When tetragonal Ba<sub>2</sub>SeTe (P4/mmm, no. 123) is calculated with DFT (PBEsol), the volume per atom is 38.6 A^3/atom. When an orthorhombic La<sub>2</sub>Cu<sub>2</sub>O<sub>5</sub>(1 0 0) slab (Pbam, no. 55) (5.4 Å thick film) is calculated with PBEsol+DMFT, the maximum dynamically screened moment of a d shell in the paramagnetic state is 0.186 μB, the max. instantaneous d moment is 0.922 μB and the effective mass enhancement is 1.240. We ran optPBE-vdW on a tetragonal CoNi<sub>3</sub>(1 1 0) slab (P4/mmm, no. 123) (3.5 Å thick film) and found that its net magnetic moment μ is 0.97 μB/atom. When triclinic Si<sub>3</sub>C (P-1, no. 2) is calculated with DFT (PBEsol), the density of states within about 0.4 eV of the Fermi energy is 0.224 states/eV per atom. We ran hybrid DFT (HSE06) on monoclinic Nb<sub>3</sub>Mo<sub>2</sub>CrN<sub>6</sub> (C2/m, no. 12) (remark: not the ground state; doubtful) and found that its enthalpy of formation is -0.62 eV per atom. We ran DFT (r2SCAN) on cubic La<sub>6</sub>In<sub>2</sub>NO (Fm-3m, no. 225) and found that its lattice constant a is 10.22 angstrom. We ran DFT (PBEsol) on a (100) film of Sc<sub>2</sub>ZrIn (film thickness ca. 13 Å, Miller indices {110} in the underlying tetragonal lattice, Li substitution at the outermost Sc positions) and found that its E<sub>vac</sub> − E<sub>F</sub> is 3.30 eV. When a cubic MgZrRhIn(1 1 0) slab (F-43m, no. 216) (11.6 Å thick film) is calculated with hybrid DFT (HSE06), the calculated band gap is 0.00 eV. We ran DFT (r2SCAN) on Y substituting for Ca in CaSO4 (P6422) (1 in 6) and found that its energy of substitution is 2.18 eV. We ran PET-OMAD-S (machine-learned potential) on KLi2LuSb2 (P-3m1) and found that its Hill-averaged shear modulus G<sub>H</sub> is 18.50 GPa, its E<sub>VRH</sub> is 44.46 GPa, its second-order elastic constant C<sub>11</sub> is 68.17 GPa, its second-order elastic constant C<sub>12</sub> is 14.93 GPa, its second-order elastic constant C<sub>13</sub> is 11.07 GPa and its second-order elastic constant C<sub>33</sub> is 30.32 GPa. When cadmium substituting for niobium (CdNb) in layered lithium niobite (1-in-8 replacement) is calculated with DFT (PBEsol) (remark: doubtful), the total spin moment per cell is 0.250 μB and the maximum atom-resolved spin moment is 0.035 μB. We ran r²SCAN-L on the (100) surface of ZnO (Pnma) (19.8 Å film) and found that its ionization potential is 5.72 eV. When ZnO (P63mc) is measured, the ionisation energy is 7.82 eV (photoemission threshold).